We ran PBEsol on the (10-11) surface of La2Pd6Al [R-3m] (9.6 Å film) and found that its surface energy per unit area is 1.26 J/m^2.

We ran HSE06 on the (100) surface of MgCd4Se5 [I-4] (4.8 Å film) and found that its surface energy per unit area is 0.50 J/m^2.

When a (110)-oriented surface of FeCrSi [F-43m, No. 216] (thickness t = 9.4 Å) is calculated with HSE06 (remark: doubtful: it includes the strain energy of another functional's geometry), the surface energy per unit area is 3.10 J/m^2.

When the (11-20) surface of Sc2In3N5 [R3m] (5.2 Å film) is calculated with HSE06, the surface energy per unit area is 1.59 J/m^2.

We ran r2SCAN+rVV10 on a (010)-oriented surface of La6NO5 [C2/m, No. 12] (thickness t = 10.9 Å) and found that its surface energy per unit area is 1.49 J/m^2.

We ran LDA on a (11-20)-oriented surface of BiInO2 [R-3m, No. 166] (thickness t = 8.4 Å) (remark: doubtful: it includes the strain energy of another functional's geometry) and found that its surface energy per unit area is 1.03 J/m^2.

We ran LDA on a (010)-oriented surface of SnNaF2Cl [P21/m, No. 11] (thickness t = 9.9 Å) (remark: doubtful: it includes the strain energy of another functional's geometry) and found that its surface energy per unit area is 0.48 J/m^2.

We ran r2SCAN+SOC on a (11-20)-oriented surface of GaAgTe2 [R3m, No. 160] (thickness t = 11.1 Å) and found that its surface energy per unit area is 0.14 J/m^2.

We ran LDA on a (100)-oriented surface of Ag4Pd5 [I4/mmm, No. 139] (thickness t = 16.8 Å) (remark: doubtful: it includes the strain energy of another functional's geometry) and found that its surface energy per unit area is 2.05 J/m^2.

We ran PBEsol on a (110)-oriented surface of Cu5Ta [P4/mmm, No. 123] (thickness t = 5.7 Å) and found that its surface energy per unit area is 2.03 J/m^2.

When the (100) surface of FrAuSe [Cmcm] (7.3 Å film) is calculated with sX-LDA (remark: doubtful: it includes the strain energy of another functional's geometry), the surface energy per unit area is 0.17 J/m^2.

We ran HSE06 on a (110)-oriented surface of Mo5Ta4 [I4/mmm, No. 139] (thickness t = 6.8 Å) (remark: doubtful: it includes the strain energy of another functional's geometry) and found that its surface energy per unit area is 3.06 J/m^2.